formula	space group	system	method	EA [eV]
Y₆IrO₁₂ (101̄1) surface	R3̄, No. 148	top layer O, then O and Y, from the bulk band edges	r²SCAN	4.95
Sc₂GeTe₄ (401̄) surface	C2/m, No. 12	top layer a half layer of Ge, then Te, from the bulk band edges	HSE06	4.18
SrCaZnAsP	Cmc21	(010) surface, ending in Sr over As, from the bulk band edges	HSE06	1.61
ZnTi(SO₄)₃ (112̄0) surface	R3c, No. 161	top layer 3 O, then O, S and S₂O₃, from the bulk band edges	HSE06	6.69